a free-standing (011) film of 3 cation layers cut from antipolar orthorhombic (Pbca) Hf0.5Zr0.5O2 (indexed on a 10.0 × 5.2 × 5.1 Å cell, Hf and Zr in alternate planes, bare) was studied in r²SCAN+rVV10 (remark: not checked against measurements; the film left that phase as it relaxed, and what it became depends on the search; the k-mesh can miss a band edge), where its depth of the valence band maximum below the higher of the two surface vacuum levels equals 7.02 eV, its ionisation energy on the lower-vacuum-level side equals 6.39 eV, its higher-vacuum-level-side electron affinity equals 3.15 eV, its electron affinity χ at the face with the lower vacuum level equals 2.52 eV and its calculated band gap (counting any surface states) equals 3.9 eV.
Within one-shot HSE06 on r²SCAN+rVV10 orbitals and geometries, a free-standing (100) film of 6 cation layers cut from polar orthorhombic (Pca21) ZrO2 (polar axis c, with 1 HF taken up on each face per 26 Å² cell) (remark: this method missed its lab check; sensitive to the arrangement of H; the k-mesh can miss a band edge) is found to have an IE from the bulk valence band edge (two-face mean) of 8.74 eV.
Within HSE06 on r²SCAN+rVV10 geometries, an unsupported (101) nanosheet comprising 4 cationic layers of orthorhombic Pca21-HfO2 (polar c axis, bare surfaces) (remark: this method missed its lab check; the k-mesh can miss a band edge) is found to have an ionization energy (IE) from the bulk VBM at the face with positive polarization charge of 6.60 eV and an ionisation potential from the bulk valence band maximum at the negatively polarised face of 7.80 eV.